DFT results

| compound | case | functional | remark | r(O-H) [Å] | r(O-Al) [Å] | r(H···A) as hydrogen-bond acceptor from O–H [Å] | height h above the top non-H atom of the adsorbate-free slab [Å] |
|---|---|---|---|---|---|---|---|
| (0001) face of hexagonal-phase La₂O₃ after hydroxylation, with OH at an areal density of 10.0 nm⁻² | O atom (in C3H8AlO2; bonded to H and Al; accepting an H bond from O) of the adsorbed product of the step O-AlMe(OiPr)* + H2O → O-Al(OH)(OiPr)* + CH4 (earlier: AlMe2(OiPr) monomer binds at O-H and loses Me as CH4), at a coverage of 0.83/nm² | r²SCAN+rVV10 | one of several forms of this termination; the surface is metastable, as it has a lower form; the product may have lower forms | 0.96 | 1.74 | 2.00 | 1.9 |